Calculated properties

Within r2SCAN meta-GGA, Li2ZnAl2O5 (space group P21) is found to have an εs of 6.6.